{"formula": "selenium tetrafluoride (SeF4)", "sg": "P2_12_12_1", "xc": "HSE06+D3", "calculated Eg^dir [eV]": 6.23, "calculated density [g/cc]": 3.16, "energy relative to competing phases [meV atom⁻¹]": -143}
{"formula": "SrAs2O6", "sg": "P6_3/mcm", "xc": "DFT-HSE06", "calculated Eg^dir [eV]": 5.83, "calculated band gap in the presence of spin-orbit coupling [eV]": 5.57}